First-principles data

Calculations on Bi₄MgO₈ (space group #1) with r2SCAN yield a pressure derivative of the band gap of 9.5 meV/GPa, a calculated ∂Eg/∂(ln V) of -0.58 eV, a calculated hydrostatic deformation potential of the lowest direct gap (dE/d ln V) of -1.75 eV and a bulk modulus of 61.1 GPa.

Calculations on S₅Sc₆Zn (space group #12) with r2SCAN yield a (ρλ)_max (worst transport axis) of 25.0 ×10⁻¹⁶ Ω m².

Calculations on Bi₂Ir₃S₂ (space group #12) with r2SCAN yield a number of 3p electrons per sulfur atom in filled states of 4.4 and an EF-referenced center of mass of the occupied S 3p partial DOS of -5.18 eV.

Calculations on Cu8Zn2Ga (space group C2/m) with r2SCAN yield an ε″ (interband, 0.5 eV) of 57, an ε″ (interband, 0.75 eV) of 37, an ε″ (interband, 1 eV) of 12, an ε″ (interband, 1.25 eV) of 5.8, an ε″ (interband, 1.5 eV) of 3.3 and an ε″ (interband, 2 eV) of 2.1.

With r2SCAN, we obtain for AuNi₃Si₆ (space group #166) a DOS at the Fermi level of 0.15 per eV per atom.

Calculations on Ba₂S₂Se₂Si (space group #11) with r2SCAN+rVV10 yield a C46 of -2.2 GPa.

With r2SCAN, we obtain for Cr₂Hf (space group #227) a net magnetic moment μ of 0.00 μB per atom.

With r2SCAN shifted to the HSE06 gap, we obtain for K₂O₁₁Sb₄ (space group #12) a static index of refraction (electronic only) of 1.74, an ion-clamped dielectric constant of 3.04, a refractive index at 589 nm of 1.77, a zero-frequency electronic birefringence Δn(0) of 0.034, a 589 nm birefringence of 0.036 and an Abbe number of 37.